Simulation summary

* amorphous SiO2 with 4.1 OH/nm², band of the C-C stretch of CH bonded to two C (mixed with the bend of CH bonded to two C; the 3rd highest in wavenumber of 4 such; one mode per cell) at the reacting site after the step O-H* + SiPh(OMe)3 → O-SiPh(OMe)2* + MeOH, simulation cell of 1.5 nm²: PBEsol (remark: not checked against measurements; one small patch, and a learned potential made the glass; the product may have lower forms; rough, from few k-points) IR intensity per cell summed over both in-plane directions 2.4 km/mol